DFT results

Calculations on AgCu2Sn2(1 0 0) surface [C2/m, #12] (slab thickness = 11.6 Å) with GGA-PBEsol yield a γ_surf of 0.89 J m-2.
With GGA-PBE, we obtain for neutral V_O in AlInO3 [R3c, #161] (40-atom supercell, elemental reference states) an E_f of 4.57 eV.
With GGA-PBEsol, we obtain for neutral V_Al in Al2In5N7 [C2, #5] (28-atom supercell) a net μ_spin per cell of 3.001 μ_B and a maximum local spin moment of 0.462 μ_B.
With GGA-PBE, we obtain for a neutral N-on-C antisite in Hf2ZrCN2 [Imm2] (30-atom cell) an electronic density of states near the Fermi level (within about 0.4 eV) of 0.264 states/eV per atom.